DFT results

## Ba9As4S15 in R3m
r2SCAN+rVV10 results
electron occupation of the 5p subshell per barium atom: 6.0
Ba 5p-band center vs. VBM (occupied states): -11.99 eV
electron occupation of the 4s subshell per arsenic atom: 1.8
As 4s-band center vs. VBM (occupied states): -10.32 eV
electron occupation of the 4p subshell per arsenic atom: 2.8
electron occupation of the 3p subshell per sulfur atom: 5.1

## gallium(III) phosphide
DFT (r2SCAN) results
electron occupation of the 4s subshell per gallium atom: 1.0
Ga 4s-band center vs. VBM (occupied states): -7.20 eV
electron occupation of the 4p subshell per gallium atom: 1.9
electron occupation of the 3p subshell per phosphorus atom: 3.7
P 3p-band center vs. VBM (occupied states): -3.08 eV

## C20H15N2OP in P-1
r2SCAN+rVV10 results
electron occupation of the 2p subshell per carbon atom: 2.9
C 2p-band center vs. VBM (occupied states): -4.49 eV
electron occupation of the 1s subshell per hydrogen atom: 0.7
H 1s-band center vs. VBM (occupied states): -5.47 eV
electron occupation of the 3p subshell per phosphorus atom: 1.9
P 3p-band center vs. VBM (occupied states): -5.36 eV

## Y4Fe4In in C2/m
DFT (r2SCAN) results
electron occupation of the 4d subshell per yttrium atom: 2.1
mean energy of the filled yttrium 4d states measured from the Fermi level: -1.69 eV
electron occupation of the 3d subshell per iron atom: 6.8
mean energy of the filled iron 3d states measured from the Fermi level: -2.28 eV
electron occupation of the 5s subshell per indium atom: 1.2
mean energy of the filled indium 5s states measured from the Fermi level: -6.16 eV

## Pb(XeF2)3(AsF6)2 in C2/m
r2SCAN+rVV10 results
electron occupation of the 4p subshell per arsenic atom: 0.9
As 4p-band center vs. VBM (occupied states): -5.32 eV
electron occupation of the 5p subshell per xenon atom: 4.6
Xe 5p-band center vs. VBM (occupied states): -2.05 eV
electron occupation of the 2p subshell per fluorine atom: 5.5
F 2p-band center vs. VBM (occupied states): -2.60 eV

## C32H28CuN4O8 in P-1
r2SCAN+rVV10 results
electron occupation of the 2p subshell per carbon atom: 2.6
C 2p-band center vs. VBM (occupied states): -5.43 eV
electron occupation of the 2p subshell per oxygen atom: 4.4
O 2p-band center vs. VBM (occupied states): -4.66 eV

## EuYNi2Ge4 in Amm2
DFT (r2SCAN) results
electron occupation of the 5d subshell per europium atom: 2.0
mean energy of the filled europium 5d states measured from the Fermi level: -3.49 eV
electron occupation of the 4f subshell per europium atom: 6.7
mean energy of the filled europium 4f states measured from the Fermi level: -0.42 eV
electron occupation of the 4d subshell per yttrium atom: 2.1
mean energy of the filled yttrium 4d states measured from the Fermi level: -2.74 eV

## La3RuC4 in C2/m
DFT (r2SCAN) results
electron occupation of the 5d subshell per lanthanum atom: 1.9
mean energy of the filled lanthanum 5d states measured from the Fermi level: -2.63 eV
electron occupation of the 4f subshell per lanthanum atom: 0.2
mean energy of the filled lanthanum 4f states measured from the Fermi level: -2.03 eV
electron occupation of the 4d subshell per ruthenium atom: 7.2
mean energy of the filled ruthenium 4d states measured from the Fermi level: -2.17 eV

## CrGa in R-3m
DFT (r2SCAN) results
electron occupation of the 3d subshell per chromium atom: 5.0
mean energy of the filled chromium 3d states measured from the Fermi level: -2.26 eV
electron occupation of the 4s subshell per gallium atom: 1.1
mean energy of the filled gallium 4s states measured from the Fermi level: -6.68 eV
electron occupation of the 4p subshell per gallium atom: 2.2
mean energy of the filled gallium 4p states measured from the Fermi level: -3.62 eV

## BaAg3Ga2 in P6/mmm
DFT (r2SCAN) results
electron occupation of the 5p subshell per barium atom: 6.0
mean energy of the filled barium 5p states measured from the Fermi level: -13.97 eV
electron occupation of the 4d subshell per silver atom: 9.8
mean energy of the filled silver 4d states measured from the Fermi level: -5.14 eV
electron occupation of the 4s subshell per gallium atom: 1.5
mean energy of the filled gallium 4s states measured from the Fermi level: -6.21 eV

## LaPdBeN in P4/nmm
DFT (r2SCAN) results
electron occupation of the 5d subshell per lanthanum atom: 1.5
mean energy of the filled lanthanum 5d states measured from the Fermi level: -3.28 eV
electron occupation of the 4f subshell per lanthanum atom: 0.2
mean energy of the filled lanthanum 4f states measured from the Fermi level: -2.86 eV
electron occupation of the 4d subshell per palladium atom: 9.2
mean energy of the filled palladium 4d states measured from the Fermi level: -3.65 eV

## La2Y3ScTe6 in C2/m
r2SCAN+rVV10 results
electron occupation of the 5d subshell per lanthanum atom: 2.3
electron occupation of the 4f subshell per lanthanum atom: 0.2
mean energy of the filled lanthanum 4f states measured from the Fermi level: -1.98 eV
electron occupation of the 4d subshell per yttrium atom: 2.2
electron occupation of the 3d subshell per scandium atom: 1.9
mean energy of the filled scandium 3d states measured from the Fermi level: -2.51 eV